First-principles data

Within r2SCAN, KLiCuPO4 [P21] is found to have a self-trapped hole level depth of 2.26 eV and an EST(h⁺) of 1.09 eV.
Within r2SCAN, NiPt7 [P-43m] is found to have a heat of formation of -0.05 eV per atom.
Ni3Ge5Si [P3m1] was studied in r2SCAN, where its bulk modulus equals 128 GPa.
Within r2SCANh, Ga12Sn5SiO30 [Amm2] is found to have a heat of formation of -2.00 eV per atom.
MgHgGeTe4 [I-4] was studied in r2SCAN+rVV10, where its density equals 5.86 g/cm^3, its decomposition energy (negative if stable) equals 31 meV/atom and its cohesive energy (E_coh) equals 2.70 eV per atom.
Within r2SCAN, Ba3(O2)4 [P-1] is found to have an average volume per atom of 17.0 Å^3/atom.
InAsSe3 [Cmc21] was studied in r2SCAN+rVV10, where its theoretical direct band gap equals 1.42 eV.
The (001) surface of InP2O2N3 [Cm] was studied in r2SCAN (remark: perhaps lowered by a distortion), where its specific surface energy equals 1.67 J/m².
Within HSE06+D3, ordered Mg0.75Cd0.25Se [Pmn21] is found to have a heat of formation of -1.23 eV per atom.
Within r2SCAN+rVV10, ZnBe3Te4 [P3m1] is found to have a heat of formation of -0.45 eV per atom.
Na2Li2BaMo3O12 [I41/acd] (no spin) was studied in r2SCAN, where its heat of formation equals -2.38 eV per atom.
Sc2Rh3Hg2 [P4/mmm] was studied in r2SCAN, where its average volume per atom equals 18.4 Å^3/atom.